Simulation summary

LDA (VWN) run on LuYTl₆ [P4/mmm] finished: density of electronic states g(E) within roughly 0.2 eV on either side of the Fermi level = 0.488 states/eV per atom
DFT (LDA) run on B2 RuAl finished: density of electronic states g(E) within roughly 0.2 eV on either side of the Fermi level = 0.753 states/eV per atom, mean Fermi velocity ⟨v_F⟩ = 5.828 10⁵ m/s
DFT (r2SCAN) run on Ti4MnCu [P4/mmm] finished: density of electronic states g(E) within roughly 0.2 eV on either side of the Fermi level = 1.247 states/eV per atom
N12 run on Sn₃SSe₂Te₃ [P3m1] finished: density of electronic states g(E) within roughly 0.2 eV on either side of the Fermi level = 0.293 states/eV per atom